Simulation summary

| crystal | space group | functional | remark | result |
|---|---|---|---|---|
| Al3P2As | Imm2, No. 44 | HSE06 hybrid DFT | - | calculated minimum direct band gap 2.296 eV |
| InSnTe | R-3m, No. 166 | HSE06 hybrid DFT | doubtful: it includes the strain energy of another functional's geometry | heat of formation -0.3 eV/atom |